Cu (Fm-3m), solute Ag on the (100) surface, unreconstructed, with the step along [011], on the vicinal (9 -1 1) surface with terraces 11.4 Å wide, one Ag per 7.6 Å of step, with Ag attached to the step as an adatom
functional: DFT (PBEsol)
vertical position with respect to the bulk-terminated step edge (positive upward): 0.12 Å
in-plane offset Δx from the unrelaxed step edge in the step-down direction: 2.51 Å
minimum Ag-Cu distance: 2.57 Å

hexagonal ruthenium (#194), solute element Ag at the (0001)-oriented free surface, Ag replacing one edge Ru atom every 8.1 Å along the close-packed, square-faceted A step, on unreconstructed vicinal (01-19) with alternating A and B steps an average of 10.5 Å apart
functional: DFT (PBEsol)
vertical position with respect to the bulk-terminated step edge (positive upward): 0.18 Å
in-plane offset Δx from the unrelaxed step edge in the step-down direction: 0.05 Å
minimum Ag-Ru distance: 2.78 Å

cubic platinum (#225), solute element Cu at the (111)-oriented free surface, Cu dopant occupying a step-edge Pt lattice site, one dopant per 8.3 Å step length, non-reconstructed (332) vicinal slab, 12.8 Å terraces, close-packed B-step with a triangular microfacet
functional: DFT (PBEsol)
vertical position with respect to the bulk-terminated step edge (positive upward): -0.16 Å
in-plane offset Δx from the unrelaxed step edge in the step-down direction: -0.24 Å
minimum Cu-Pt distance: 2.53 Å